* gas-phase reaction Ni(Me-amd)2 + H2O → Ni(OH)(Me-amd) + HMe-amd, Me-amd: N,N'-dimethylacetamidinato: transition-state theory on CCSD(T)//PBE0-D3(BJ) (remark: not checked against measurements; the saddle lies below the separated products; the products need a change of spin; the barrier from the reactants' complex may be much higher) decadic logarithm of the rate per molecule (s⁻¹) at T = 200 °C with 100 Pa of the co-reactant -2.2, decadic logarithm of the rate per molecule (s⁻¹) at T = 300 °C with 100 Pa of the co-reactant -1.2, decadic logarithm of the rate per molecule (s⁻¹) at T = 400 °C with 100 Pa of the co-reactant -0.6
* a-HfO2 (6.7 OH/nm²), reaction O-H* + HfCp(NMe2)3 → O-Hf(C5H5)(NMe2)2* + HNMe2 (HfCp(NMe2)3 = (cyclopentadienyl)tris(dimethylamido)hafnium) at a full inhibitor layer of aniline (bound by aniline + OH* → C6H6N* + H2O; 4.2 per nm²), 1.19 nm² cell, gas at 10 Pa: transition-state theory on r2SCAN+rVV10 (remark: not checked against measurements; a surface atom is drawn up, over an unknown barrier; an unconfirmed saddle; one patch of a glass that a learned potential made; with estimated vibrations) Ea(from adsorbed state, 250 °C) in the Arrhenius rate law 2.33 eV, log10 of the first-order pre-exponential factor for reaction of the adsorbed species in s⁻¹ at 250 °C 8.1, log10 of the first-order rate constant for reaction of the adsorbed species, in s⁻¹, at 250 °C -14.4, log10 of the reactive uptake coefficient at 250 °C -27.6
* bare Cu(111) versus methylated amorphous SiO2 (a model of SiOCH), with 2.8 Si-CH3 and 1.4 OH per nm², initial uptake of bis(ethylcyclopentadienyl)ruthenium after the inhibitor pivalic acid (100 Pa; a layer with a one-molecule gap in each cell wherever it stays), precursor at 10 Pa: transition-state theory on r2SCAN+rVV10 (no better than guessing on published processes) (remark: this method missed its lab check on sticking probabilities; first steps on ideal surfaces, not a film's selectivity; one patch of a glass that a learned potential made; the limits are for a further step that takes 1 s or no time; the slab may have a lower form; this approach missed its lab check on selectivity; uptake on Cu(111) is rough; uptake on SiOCH may be too high) lower bound on log10(r_uptake on Cu(111) / r_uptake on SiOCH) at 150 °C 10.1, upper end of the range of log10(rate on Cu(111) / rate on SiOCH) for uptake at 150 °C 14.1
* amorphous In-Ga-Zn-O (In:Ga:Zn = 4:2:3), O atom (bonded to 2 In, 1 Ga and 1 Zn; to 1 In, 1 Ga and 1 Zn without the defect; 2.85 Å from the defect) at interstitial H (charge -1; as H on metal; nearest metals In at 1.8 Å, Ga at 2.3 Å, Ga at 2.7 Å, Zn at 2.8 Å and Zn at 3.0 Å): LAK on r2SCAN geometries (remark: such values missed their lab check; a learned potential made the glass; usually not the lowest form at this charge) nuclear quadrupole coupling constant C_Q of ¹⁷O -2.67 MHz
* hexagonal AlN (P6_3mc, no. 186), wurtzite structure, in tension along [2-1-13], other stresses relaxed: DFT-PBEsol (remark: not checked against measurements) engineering strain corresponding to the ideal tensile strength 22.5 %
* third transition state in the aqueous cleavage of the Si-O bond of SiF2-O in the ring SiF2O(SiH2O)3 (a cluster model of SiO2) by HF with H3O⁺, 3 further explicit waters, etchant at 1 mol/L, its parts already together, associative path; at this point: Si-O breaks: B3LYP-D4/C-PCM Si-O bond distance (bond to the leaving group) 2.195 Å, imaginary frequency magnitude 159 cm-1
* wurtzite AlN with Zn on 4.17% of the cation sites and Hf on 4.17% of the cation sites, stress-free, one quasi-random Al44Zn2Hf2N48 cell, uniform polarization reversal through the layered hexagonal structure: DFT-PBEsol (remark: not checked against measurements) transition-state energy for polarization switching, relative to the initial polar state 176.1 meV per formula unit, energy difference between the reversed and initial states at fixed dopant positions 2.9 meV per formula unit, Ps = ΔP/2 along the c axis 130.5 μC/cm²
* hexagonal Ru (P6_3/mmc, no. 194), H_i, 96-site supercell: DFT-r2SCAN (remark: not checked against measurements) E_f(off-center H_Ru) − E_f(this site), with any replaced atom at its bulk chemical potential 2.34 eV
* a-SiO2 (4.1 OH/nm²), triethylaluminium adsorbed, 1.45 nm² cell: ωB97M-V//r2SCAN+rVV10 (remark: not checked against measurements; one patch of a glass that a learned potential made; the slab has a lower form) adsorption energy of the intact molecule, negative when bound -1.19 eV
* non-crystalline InGaZnO4, Zn atom (bonded to 4 O; to 5 O without the defect; 2.38 Å from the defect) at an O vacancy holding one H (charge -1; as H on metal; the missing O was bonded to 3 In and 1 Zn; nearest metals Zn at 1.5 Å, Zn at 1.7 Å, Zn at 1.8 Å, Zn at 2.4 Å and Zn at 3.2 Å): DFT-r2SCAN (remark: such values missed their lab check; a learned potential made the glass; metals trap two of the electrons, and in HSE06 such forms are almost never as stable as charge +1; includes a lasting rearrangement of the glass) C_Q (e²qQ/h) of ⁶⁷Zn 26.8 MHz, quadrupolar asymmetry 0.29
* β-Ga2O3 (C2/m, no. 12), Ag_i: DD-RSH-CAM + a hydrogenic model with r2SCAN's band mass (remark: a lower state may be missing; less sure for a partly filled d or f shell; the host's gap may be too wide; this method missed its lab check) donor level (+/0) above Ev 5.71 eV, donor level (+/0) below Ec 0.03 eV
* gas-phase dissociative ionization e⁻ + SnMe(OMe) → SnMe⁺ + OCH3 + 2 e⁻: CCSD(T)//ωB97X-D3(BJ) (remark: not checked against measurements) thermochemical onset at 0 K 10.23 eV
* lithium–silver neutral-atom pair in isolation, lowest electronic state found, head-on collision, by centre-of-mass energy: scalar-relativistic ωB97M-V (remark: not checked against measurements) apsis of the collision at 1 eV 1.590 Å, apsis of the collision at 3 eV 1.449 Å, apsis of the collision at 10 eV 1.215 Å, apsis of the collision at 30 eV 0.979 Å, apsis of the collision at 100 eV 0.721 Å, apsis of the collision at 300 eV 0.506 Å
* I atom loss from gaseous GeClI to form GeCl: B2GP-PLYP-D3(BJ)//ωB97X-D3(BJ) (remark: not checked against measurements) D_0 2.80 eV
* the reaction H2* + O* → OH* + H* on Si-terminated hexagonal MoSi2(10-11): rev-vdW-DF2 (remark: not checked against measurements) reaction energy for separately adsorbed reactants and products -0.52 eV
* CsCl-type NiAl(110) / about 5 Å of melt-quenched TaN / CsCl-type NiAl(110) junction, mean of 3 small samples, listed from the bottom up, close-packed rows parallel: DFT-r2SCAN (remark: this method missed its lab check; a learned potential made the glass; the film has reacted with the leads) rigid work of separation at the weakest rigid cut 2.94 J m-2, relaxed separation work at the cut weakest under rigid separation 2.13 J m-2
* O-vacancy defect in an a-In-Ga-O film composition of In:Ga = 1:5 (atomic), 180-atom sample no. 8: DD-PBE0 + transition-state theory with r2SCAN prefactors (remark: a learned potential made the glass; not checked against measurements) log10 of the defect diffusion coefficient in cm²/s for charge state +2 at 100 °C -21.6, log10 of the defect diffusion coefficient in cm²/s for charge state +2 at 200 °C -17.3, log10 of the defect diffusion coefficient in cm²/s for charge state +2 at 300 °C -14.5, log10 of the defect diffusion coefficient in cm²/s for charge state +2 at 400 °C -12.5
* protonolysis reaction Al(CH3)2Cl(g) + CH3OH(g) → Al(CH3O)(CH3)Cl(g) + CH4(g): ωB97X-D3(BJ) change in entropy from reactants to products at 298 K and 1 bar -27.3 J/(mol K), ΔZPVE from reactants to products 1.4 kJ mol⁻¹
* SiH2(NMe2)2 adsorbed on bare RuAl(110), coverage 1.00 per nm², intact: r2SCAN+rVV10 (remark: at best metastable, as a reacted form is lower in r2SCAN+rVV10) shortest Si-Ru bond length between adsorbate and surface 2.62 Å, shortest N-Ru bond length between adsorbate and surface 2.17 Å, maximum adsorption-induced Si–N bond length change 0.191 Å, maximum adsorption-induced C–N bond length change 0.018 Å
* strontium–molybdenum neutral-atom pair in isolation, lowest electronic state found, spin-unrestricted: scalar-relativistic r2SCAN net number of unpaired electrons at 0.9 Å 0.00, net number of unpaired electrons at 1 Å 2, net number of unpaired electrons at 1.1 Å 2, net number of unpaired electrons at 1.2 Å 2, net number of unpaired electrons at 1.3 Å 2, net number of unpaired electrons at 2 Å 2
* Co substitutional at the Mo site of freestanding single-layer 2H-MoSe2: r2SCAN+rVV10 (remark: not checked against measurements) E_form (neutral, hcp Co and bcc Mo references) 3.44 eV
* Cd adatom on a free-standing 1T-PtSe2 monolayer containing a single top-layer Se vacancy: r2SCAN+rVV10 (remark: this method missed its lab check) adsorption energy at the most stable site, relative to the isolated atom (positive = bound) 1.54 eV, ΔETS for atom permeation, referenced to the gas-phase atom 0.44 eV, energy at the most stable site relative to bulk Cd -0.21 eV, energy change on moving one Cd atom from the bulk to the transition state for crossing the sheet 1.77 eV, energy relative to an adatom on the pristine sheet at its deepest site -1.25 eV, energy of the penetration transition state referenced to the adatom on the pristine sheet 0.73 eV
* cubic GaAs (F-43m, no. 216), coherent (111) twin boundary, a rotation twin: PBEsol on r2SCAN geometries (remark: not checked against measurements) planar fault energy 22.6 mJ/m²
* gas-phase ion-pair dissociation e⁻ + ZnClBr → ZnCl⁺ + Br⁻ + e⁻: B2GP-PLYP-D3(BJ)//ωB97X-D3(BJ) (remark: not checked against measurements) thermochemical onset at 0 K 9.49 eV